According to perturbation theory (r2SCAN), 2H-MoTe2 in P63/mmc has an ε_inf specified in the AMSET settings of 15.3.
According to DFT-HSE06, KTl2La3Se6 in #164 has a calculated VBM–CBM gap of 2.35 eV.
At the r2SCAN with the gap of HSE06, with independent particles level, NaBa4Ge2ON5 in #2 shows an Im(ñ) of the film at 193 nm of 1.09 and an optical constant n of the film at a wavelength of 193 nm of 2.18.
At the DFT-r2SCAN level, CoRu3 in #187 shows a volume per atom of 12.9 Å3/atom.
At the DFT-HSE06 level, ZnMnS2 in #115 (temperature: 300) shows a τ_4ph⁻¹/τ_tot⁻¹ for heat-carrying phonons at T = 300 K (HSE06, Boltzmann equation) of 20.9 % and a mean free path above which phonons carry half of the heat at 300 K (Boltzmann transport, HSE06) of 277.6 nm.
According to DFT-HSE06, chalcopyrite BeSiAs2 in I-42d has an enthalpy of formation of -0.29 eV per atom.
At the DFT-r2SCAN level, RaB6 in Pm-3m shows a D_calc of 5.99 g/cm3, an energy above the lowest-energy combination of other phases of -407 meV/atom and a cohesive energy (E_coh) of 5.92 eV per atom.
At the DFT-r2SCAN level, VW7 in #229 shows a modulus of elasticity in shear of 148 GPa and an E-modulus of 382 GPa.